GaAl₄PAs₄ (space group Imm2), at 6 GPa; DFT (r2SCAN); volume: 20.9 Å³/atom